DFT results

Crystal & Symmetry & Case & Method & Density of states within about 0.2 eV of the Fermi level [states/eV per atom] \\
\hline
Ag3ZnAl6 & P-3m1 & (10-10) surface, 7.6 Å film & GGA-PBEsol & 0.259 \\